First-principles data

Calculations on an O atom (bonded to 2 In and 1 Zn; 3.87 Å from the defect) at an O vacancy (charge 0; the missing O was bonded to 2 Ga and 1 Zn; nearest metals Ga at 1.6 Å, Zn at 1.6 Å, Ga at 1.7 Å, Zn at 3.1 Å and In at 3.3 Å) in glassy InGaZnO4 with DFT (r2SCAN) (remark: such values missed their lab check; a learned potential made the glass) yield a NQCC C_Q for ¹⁷O of 3.85 MHz and an electric field gradient asymmetry parameter of 0.38.